Simulation summary

| Formula | Space group | Method | Remark | Alloy formation enthalpy from the C2/m parent compounds WAlO4 and WInO4 [meV atom⁻¹] |
|---|---|---|---|---|
| W2AlInO8 | No. 8 | revTPSS | doubtful: it includes the strain energy of another functional's geometry | 18.04 |